First-principles data

Within r2SCAN+rVV10, tetragonal (P42/nmc) ZrO2 with Ba on 6.25% of the cation sites and Ta on 12.5% of the cation sites (stress-free, one quasi-random Zr26Ta4Ba2O64 cell) (remark: the tetragonal cell is distorted, and is tetragonal only on average) is found to have a density of 6.581 g/cm³ and an effective polar phonon frequency of 265 cm-1.

Ru30Ta45N25 (amorphous) (melt-quenched) was studied in DFT (PBEsol) (remark: a learned potential made the glass), where its density equals 13.8 g/cm³.

Within DFT (PBEsol), randomly distributed substitutional Nb on W sites in W [Im-3m, no. 229] (6.0 per 100 lattice sites) is found to have a density of 19.0 g/cm³ and a volume change from the perfect crystal with as many sites (uncertain by 0.5 points or more) of 0.6 %.

amorphous Ru30Si45O25 (melt-quenched) was studied in DFT (PBEsol) (remark: its elements have begun to separate, so it may depend on the cell's size; a learned potential made the glass), where its density equals 5.71 g/cm³.